[rev-vdW-DF2//r2SCAN+rVV10] a-SiO2 slab with 4.1 surface OH per nm², reaction O-H* + HfCl4 → O-HfCl3* + HCl at a full inhibitor layer of butanoic acid (bound by nPrCOOH + OH* → C4H7O2* + H2O; 3.4 per nm²), 1.45 nm² cell (remark: not checked against measurements; from a constrained structure, not a true saddle; one patch of a glass that a learned potential made; the slab has a lower form): transition-state energy relative to the separated reactants = 0.62 eV, ΔE‡ (from the adsorbed state) = 1.98 eV, change in transition-state energy on inhibition, inhibited minus uninhibited, most favourable site on each surface = 1.09 eV